First-principles data

Crystal  System  Theory  Net spin on all the Fe atoms [electrons]  Net spin on all the Ga atoms [electrons]  Net spin on all the Li atoms [electrons]  Net spin on all the N atoms [electrons]
hexagonal GaN  Fe atom occupying a Ga lattice site adjacent to a Li atom occupying a Ga lattice site (Fe_Ga–Li_Ga), spin-5/2 center with charge -2, near-Cs symmetry  HSE06  4.11  0.11  0.01  0.78